[DFT (r2SCAN)] amorphous InGaZnO4 of low density (5.53 g/cm³), H atom (of a hydroxyl; nearest O at 0.999 and 1.74 Å; its O has Ga at 1.94 Å (which has 5 O), In at 2.22 Å (6 O), In at 2.53 Å (6 O)) at interstitial H (charge -1; as a hydroxyl; nearest metals In at 2.5 Å, Ga at 2.6 Å, In at 2.8 Å, In at 2.8 Å and Zn at 2.9 Å) (remark: such values missed their lab check, which had only other elements; a learned potential made the glass; it may ionize in a larger cell; metals trap two of the electrons, and in HSE06 such forms are almost never as stable as charge +1): quadrupole coupling C_Q of ²H = 0.202 MHz, field-gradient asymmetry η = 0.05
[B2GP-PLYP-D3(BJ)//ωB97X-D3(BJ)] gas-phase EI fragmentation pathway GeClBr2 + e⁻ → GeClBr + Br⁺ + 2e⁻ (remark: not checked against measurements): thermochemical threshold energy at 0 K = 13.12 eV
[r2SCAN+rVV10] polar orthorhombic (Pca21) Hf0.5Zr0.5O2 with Sc on 6.25% of the cation sites and compensating vacancies on 1.56% of the O sites, (001) film at +1% biaxial strain, one quasi-random Hf15Zr15Sc2O63 cell, uniform polarization reversal with oxygen crossing the cation planes, through Pbcm: volume per cation site (at the transition state) = 33.12 Å³, calculated band gap (at the transition state) = 3.78 eV
[HSE06 on r2SCAN geometries] amorphous In-Ga-Zn oxide (In:Ga:Zn = 2:1:1), Zn atom (bonded to 4 O; 3.74 Å from the defect) at an O vacancy holding one H (charge -1; as H on metal; the missing O was bonded to 1 Ga and 2 Zn; nearest metals Zn at 1.6 Å, Ga at 1.6 Å, Zn at 2.2 Å, Zn at 2.6 Å and In at 3.3 Å) (remark: such values missed their lab check; a learned potential made the glass; the structure isn't a minimum in HSE06; it may ionize in a larger cell; metals trap two of the electrons, and in HSE06 such forms are almost never as stable as charge +1): quadrupole coupling C_Q of ⁶⁷Zn = 21.5 MHz
[optB86b-vdW on r2SCAN geometries] pentatitanium trisilicide (P6_3/mcm), solute Cu atoms, Δμi ≤ 0 and vacancy E_f ≥ 0 as the only bounds on the rich limits, no limits from other compounds (remark: the same calculation in r2SCAN missed its lab check): equilibrium activation energy of diffusion by Ti vacancies, from its most stable site (Ti-rich) = 6.69 eV, equilibrium activation energy of diffusion by Ti vacancies, from its most stable site (Si-rich) = 3.83 eV
[DFT (PBEsol)] molybdenum (Im-3m), substitutional Mg (Mo site) at the 1/2⟨111⟩ dislocation of edge character, b = 1/2⟨111⟩, line direction ⟨112⟩, slip plane (110), defect spacing of 7.7 Å along the line: distance from Mg to its nearest atom (in the bulk) = 2.76 Å, Löwdin charge of Mg (in the bulk) = 1.16 e
[DFT (r2SCAN)] H_i near the interfaces of Hf0.5Zr0.5O2 with a SiO2 interlayer on Si(001), 2.8 Å into the amorphous SiO2 from interface 3, the second interface of SiO2 with Hf0.5Zr0.5O2, bonded to 1 O at charge +1, bonded to 1 Hf at charge -1, Fermi level at the VBM of Si, against H2 molecules (remark: one site in one model; not checked against measurements): formation energy (charge +1) = 0.23 eV, formation energy (charge -1) = 1.00 eV
[rev-vdW-DF2//r2SCAN+rVV10] OH-terminated amorphous TiO2 (4.1 OH nm⁻²), reaction Ru(tmm)(CO)3 → Ru(tmm)(CO)2* + CO (Ru(tmm)(CO)3 = tricarbonyl(trimethylenemethane)ruthenium) at a full inhibitor layer of acetic acid (bound by AcOH + OH* → C2H3O2* + H2O; 4.1 per nm²), less one molecule per cell,, in-plane cell area 1.46 nm² (remark: not checked against measurements; one patch of a glass that a learned potential made): reaction energy (from the separated reactants to the adsorbed products) = 0.67 eV, reaction energy (from the separated reactants to the separated products) = 0.92 eV
[scalar-relativistic r2SCAN] an isolated pair of neutral Nb and La atoms, lowest electronic state found, classical scattering by the repulsive part of the potential, La striking Nb at rest, by laboratory energy (remark: not checked against measurements): nuclear stopping cross section (at 250 eV) = 641 eV Å², nuclear stopping cross section (at 749 eV) = 1250 eV Å², nuclear stopping cross section (at 2495 eV) = 2320 eV Å², nuclear stopping cross section (at 7485 eV) = 3760 eV Å²
[hybrid DFT (HSE06)] corundum (alumina), S_O center, total magnetization (μB): 1 for q = +5, 0 for q = +4 (remark: it has rearranged away from the named sites; an unsure charge correction; such energies were too low in their lab check): vertical emission energy if radiative (electron capture at charge +5) = 5.61 eV, vertical photoionization energy (hole release from charge +5) = 2.51 eV
[DFT (r2SCAN)] W at the (10-12)[1-210] symmetric tilt grain boundary of hcp Ru, area per solute atom of 0.69 nm² (remark: not checked against measurements): free-surface segregation energy from a substitutional site in bulk Ru (negative if bound) (solute at its most stable site on either fracture surface) = -0.37 eV
[RPBE] Co at the coincidence-site interface formed by Ru(0001) and 3C-SiC(111) with Si termination, 1 solute per 0.76 nm², 4:3 surface unit cell match, twist angle 30°, SiC strain 1.4% and 1.4% (remark: not checked against measurements; an idealized interface, with no sites tried inside the SiC): segregation energy from a substitutional site in bulk Ru (negative if bound) (most stable site) = -0.26 eV